cubic perovskite SrCoO3 (space group Pm-3m) (element: Li) was studied in r2SCAN+U, where its average binding energy of interstitial Li equals 3.19 eV per atom, its average lithium insertion voltage equals 3.19 V, its volume expansion upon Li insertion equals 22.7 % and its energy above the convex hull of competing phases when fully loaded with lithium equals 67 meV per atom.

Cr5MnO16 (space group P2_1/c) (element: Li) was studied in DFT (r2SCAN), where its average binding energy of interstitial Li equals 4.30 eV per atom, its average lithium insertion voltage equals 4.30 V, its volume expansion upon Li insertion equals -6.7 %, its inserted Li per f.u. equals 2 and its energy above the convex hull of competing phases when fully loaded with lithium equals 12 meV per atom.

Ni5O8 (space group R-3m) (element: Li) was studied in r2SCAN+U, where its average binding energy of interstitial Li equals 4.00 eV per atom, its average lithium insertion voltage equals 4.00 V, its volume expansion upon Li insertion equals 1.7 %, its inserted Li per f.u. equals 1 and its energy above the convex hull of competing phases when fully loaded with lithium equals 21 meV per atom.

Within r2SCAN+U, AsCoO4 (space group Cmcm) (element: Li) is found to have an average binding energy of interstitial Li of 4.26 eV per atom, an average lithium insertion voltage of 4.26 V, a volume expansion upon Li insertion of 8.4 %, an inserted Li per f.u. of 1 and an energy above the convex hull of competing phases when fully loaded with lithium of -3 meV per atom.

Within r2SCAN+U, yttrium chromate(VI) (space group C2) (element: Li) is found to have an average binding energy of interstitial Li of 2.87 eV per atom, an average lithium insertion voltage of 2.87 V, a volume expansion upon Li insertion of 0.0 %, an inserted Li per f.u. of 2 and an energy above the convex hull of competing phases when fully loaded with lithium of 98 meV per atom.

NbO (space group Pm-3m) (element: Li) was studied in DFT (r2SCAN), where its average binding energy of interstitial Li equals 0.17 eV per atom, its average lithium insertion voltage equals 0.17 V, its volume expansion upon Li insertion equals 5.1 %, its energy above the convex hull of competing phases when fully loaded with lithium equals 199 meV per atom and its strain ε_max after filling with Li equals 1.7 %.

CoF4 (space group R-3) (element: Li) was studied in r2SCAN+U, where its average binding energy of interstitial Li equals 7.04 eV per atom, its average lithium insertion voltage equals 7.04 V, its volume expansion upon Li insertion equals 1.7 %, its inserted Li per f.u. equals 0.33 and its energy above the convex hull of competing phases when fully loaded with lithium equals 47 meV per atom.

CuF6Ga (space group R-3) (element: Li) was studied in DFT (r2SCAN), where its average binding energy of interstitial Li equals 5.13 eV per atom, its average lithium insertion voltage equals 5.13 V, its volume expansion upon Li insertion equals 13.1 %, its inserted Li per f.u. equals 1 and its energy above the convex hull of competing phases when fully loaded with lithium equals 39 meV per atom.

Within r2SCAN+U, FeScNbO6 (space group P1) (element: Li) is found to have an average binding energy of interstitial Li of 4.56 eV per atom, an average lithium insertion voltage of 4.56 V, a volume expansion upon Li insertion of -1.1 %, an energy above the convex hull of competing phases when fully loaded with lithium of 38 meV per atom and an average Li intercalation voltage of 4.56 V.

GdV(BO3)2 (space group R-3) (element: Li) was studied in DFT (r2SCAN), where its average binding energy of interstitial Li equals 1.17 eV per atom, its average lithium insertion voltage equals 1.17 V, its volume expansion upon Li insertion equals 11.7 %, its energy above the convex hull of competing phases when fully loaded with lithium equals 83 meV per atom and its strain ε_max after filling with Li equals 35.2 %.

Within DFT (r2SCAN), CuF6Sn (space group P-1) (element: Li) is found to have an average binding energy of interstitial Li of 2.90 eV per atom, an average lithium insertion voltage of 2.90 V, a volume expansion upon Li insertion of 11.3 %, an inserted Li per f.u. of 1 and an energy above the convex hull of competing phases when fully loaded with lithium of 117 meV per atom.

Within r2SCAN+U, chromium dioxide (space group Pbcn) (element: Li) is found to have an average binding energy of interstitial Li of 3.11 eV per atom, an average lithium insertion voltage of 3.11 V, a volume expansion upon Li insertion of 17.4 %, an energy above the convex hull of competing phases when fully loaded with lithium of 101 meV per atom and an average Li intercalation voltage of 3.11 V.